Simulation summary

Q: What does r2SCAN give for Ga2Mn3Li2Te8 (space group P-4, no. 81)?
A: The volume is 31.0 Å3/atom.

Task: estimate the r2SCAN result for CuFe2Ge (space group P-3m1, no. 164).
Answer: crystal density 8.36 g cm⁻³, energy relative to competing phases 17 meV atom⁻¹, cohesive energy (E_coh) 4.31 eV atom⁻¹ and DOS at EF 0.37 per eV per atom

Q: What does r2SCAN give for InTiCo2 (space group P63/mmc, no. 194)?
A: The modulus of rigidity is 75 GPa and the E is 192 GPa.

Q: What does r2SCAN give for Ru2TiCrSrBa2KO12 (space group R3m, no. 160)?
A: The maximum local magnetic moment is 1.96 μ_B, the volume magnetization μ0M is 0.00 T and the FM stabilisation energy against the most favourable competing order is -193 meV per magnetic atom.

Task: estimate the r2SCAN result for Co11Mn7C2 (space group P42/m, no. 84).
Answer: net magnetization 2.00 μB per atom

Task: estimate the r2SCAN+U+rVV10 result for SnCrF7 (space group P21, no. 4).
Answer: volume 11.9 Å3/atom

Task: estimate the r2SCAN+rVV10 result for VZrTe4 (space group P-1, no. 2).
Answer: crystal density 6.37 g cm⁻³, energy relative to competing phases 54 meV atom⁻¹, cohesive energy (E_coh) 4.24 eV atom⁻¹ and DOS at EF 0.33 per eV per atom

Task: estimate the r2SCAN+rVV10 result for the (100) surface plane of BiCdNa (space group Pnma, no. 62).
Answer: E_surf 0.41 J m⁻²

Task: estimate the r2SCAN+rVV10 result for MgLi2As2 (space group C2/m, no. 12).
Answer: gravimetric O2 uptake in the first step 8.5 %

Q: What does r2SCAN+rVV10 give for Hf2NiGeTe5 (space group P63/mmc, no. 194)?
A: The net magnetization is 0.00 μB per atom.

Task: estimate the r2SCAN result for SnGaCa2N3 (space group Pnma, no. 62).
Answer: ΔHf -0.77 eV atom⁻¹

Q: What does r2SCAN give for Al3MnGe (space group R-3m, no. 166)?
A: The calculated band-gap energy is 0.00 eV.

Q: What does r2SCAN+U give for Fe4ZnSiO8 (space group Imm2, no. 44)?
A: The bulk modulus is 180 GPa.

Q: What does HSE06 give for HgGaTe2Cl (space group Cm)?
A: The calculated smallest direct band-gap energy Eg,dir is 2.02 eV and the calculated band gap including spin-orbit coupling is 1.80 eV.

Task: estimate the r2SCAN result for Pd6Ni3Te (space group C2/m, no. 12).
Answer: bulk modulus 162 GPa

Q: What does PBEsol give for the (311) surface plane of cubic germanium selenide (remark: perhaps lowered by a distortion)?
A: The E_surf is 0.36 J m⁻².

Task: estimate the r2SCAN+U result for tungsten(III) oxide (space group R-3c, no. 167).
Answer: ΔHf -1.55 eV atom⁻¹

Task: estimate the r2SCAN+rVV10 result for GaPtSbS6 (space group P21/m, no. 11) (no spin).
Answer: ΔHf -0.40 eV atom⁻¹

Task: estimate the r2SCAN+U result for Tc3MnCu3CaO12 (space group R-3, no. 148).
Answer: ΔHf -1.69 eV atom⁻¹

Q: What does r2SCAN give for Ca3Zn3Sc2S9 (space group C2/c)?
A: The crystal density is 3.19 g cm⁻³, the energy relative to competing phases is 132 meV atom⁻¹ and the cohesive energy (E_coh) is 4.39 eV atom⁻¹.

Task: estimate the r2SCAN+rVV10 result for zinc-blende gallium bismuthide (space group F-43m, no. 216).
Answer: modulus of rigidity 24 GPa and E 61 GPa

Q: What does r2SCAN+U give for potassium vanadyl phosphate (space group P4/n, no. 85)?
A: The bulk modulus is 35 GPa.

Q: What does r2SCAN give for FeScSi (space group Pnma, no. 62)?
A: The bulk modulus is 111 GPa.

Q: What does the RPA on formation and cohesion (on r2SCAN's orbitals) give for Ir2MnSn (space group I4/mmm)?
A: The cohesive energy in the random-phase approximation is 5.43 eV atom⁻¹.